| compound | system | method | remark | result |
|---|---|---|---|---|
| Ge in place of one Ti atom 0.4 Å below the Si/Ti-terminated TiSi(210) surface | axes b < c < a | BEEF-vdW on rescaled rev-vdW-DF2 geometries | the same calculation in rev-vdW-DF2 missed its lab check on pure metals | substitution energy of Ge for Ti relative to bulk Ge and bulk Ti 2.04 eV; segregation energy relative to the equivalent site 5.1 Å below the surface (negative if this site is favored) -2.11 eV |
| S in place of one Si atom 2.8 Å below the Si/Ti-terminated C54-TiSi2(131) surface | axes a < b < c | r²SCAN+rVV10 on rescaled rev-vdW-DF2 geometries | the same calculation in rev-vdW-DF2 missed its lab check on pure metals | substitution energy of S for Si (S referenced to gas-phase H2S minus H2, Si to solid Si) -0.20 eV; segregation energy relative to the equivalent site 4.6 Å below the surface (negative if this site is favored) 0.05 eV |